Calculated properties

r²SCAN+rVV10 gives the reaction Ta-O + CH3OH → Ta-OCH3 + H-O of one molecule with one Ta-O bond in Ta2O5 (amorphous) (attack on the Ta of one TaO6 unit, at a 1.97 Å bond selected for a low-lying TS and product, leaving O shared by 2 Ta at an angle of 171°) (remark: this method missed its lab check on reaction energies; a learned potential made the glass; other bonds change too; the search is unsure in glasses with a metal; the attacked bond doesn't fully break) a reaction energy (from the free gas and the empty glass, negative if favourable) of -0.78 eV.

HSE06 (relaxed in HSE06) predicts that the Cl dopant at the O site of amorphous In-Zn-O with cation ratio In:Zn = 1:5 (EF = CBM, chemical-potential references ½Cl2, ½O2) (remark: a learned potential made the glass; not checked against measurements; the sites that gave a value needn't be typical; some sites trap no further electrons; some of its traps are shallow in r2SCAN, and may ionise in a larger cell) has a standard deviation over sites of the formation energy (charge -1) of 1.11 eV.

PBEsol ΔSCF on HSE06 geometries predicts that a Si atom (bonded to 1 O at 1.66 Å and 3 Si at 2.32 to 2.35 Å; 4.3 Å from the defect's centre; 1.1 Å into the Si from the interface) at interstitial H (charge -1; 2.6 Å into the Si from the interface) in a stack of SiO2 on Si(110) (remark: atoms' shifts narrowly missed their lab check; one small model of the interface; the frozen core made Si's shifts 12% too large in test molecules) has a core-level Si 2p binding-energy shift (relative to the same atom without the defect) of -0.39 eV, an initial-state part of the Si 2p shift (relative to the same atom without the defect) of -0.38 eV and a final-state (screening) part of the Si 2p shift (relative to the same atom without the defect) of -0.01 eV.

r²SCAN+rVV10 gives GaN(10-10), with one NH2 on each top Ga and one H on each top N, after replacing 6.1 NH2 per nm² by F (0.99 nm² cell) a number of broken back bonds in the cell of 0.

GGA-PBEsol predicts that the band of the rock of CH2 bonded to C and N (mixed with the rock of CH3 bonded to C; one mode per cell) at the reacting site after the step N-H* + Hf(NEtMe)4 → N-Hf(NEtMe)3* + HNEtMe on Si(100)-(2×1), with one NH2 and one H on each dimer, and every NH2 on the same side of the row (1.2 nm² cell) (remark: not checked against measurements; the product may have lower forms; rough, from few k-points) has an infrared intensity (per cell, summed over both in-plane directions) of 4.9 km/mol.

HSE06-D3(BJ)//r²SCAN+rVV10 with a CCSD(T) cluster correction gives the etch step (*N)2(*NH)SiF + HF(g) + MeOH(g) → (*N)2SiF2···*NH2 + CH3OH(g) (HF adding across the Si-N back bond (to *NH), with MeOH as the proton's relay) on β-Si3N4(0001) with 6.0 NH2 and 6.0 NH per nm² (1.50 nm² cell) (remark: not checked against measurements) a co-adsorption energy of both molecules before reaction (negative if bound) of -1.41 eV, a reaction energy (from the separated reactants to the separated products) of 0.27 eV, a reaction energy (from the separated reactants to the adsorbed products, before desorption) of -0.34 eV and a desorption energy of the gaseous product of 0.61 eV.

GGA-PBEsol predicts that the band of the Mo-Cl stretch of Cl bonded to Mo (mixed with the antisymmetric Ti-N stretch of N bonded to Mo and three Ti; one mode per cell) at the reacting site after the step N-H* + MoO2Cl2 → N-MoO2Cl* + HCl on TiN(111) with a full layer of NH in place of the next N layer (in-plane cell area of 0.9 nm²) (remark: not checked against measurements; an idealized termination; the product may have lower forms) has an infrared intensity (per cell, field normal to the surface) of 5.5 km/mol.

r²SCAN+rVV10 predicts that the reaction O-TaCl3(OH)* + H2O → O-TaCl2(OH)2* + HCl (co-reactant's ligand exchange; following O-H* + TaCl5 → O-TaCl4* + HCl and then O-TaCl4* + H2O → O-TaCl3(OH)* + HCl; the grafted Ta is bonded to one O and one OH of the surface) on α-cristobalite SiO2(101) with 4.9 single silanols per nm² (1.63 nm² cell) has a change in the cell's outward dipole (after the step, with any gaseous product gone, from the surface before the step) of 0.08 e Å.